Crystal	Case	Functional	Change Δp in the outward component of the cell's electric dipole moment from the starting surface to the activated complex [e Å]	Outward dipole moment of the cell with the products adsorbed, relative to the unreacted surface [e Å]
fluorine-passivated Si(100)-2×1 surface with one fluorine atom on each dimer atom	etch step (*Si)2SiF2 + Br2(g) → (*Si)SiBrF2 + *SiBr (Br2 breaking the Si-Si back bond; once the site has reacted with 1 F2), 1.18 nm² surface cell	r²SCAN+rVV10	-0.18	-0.01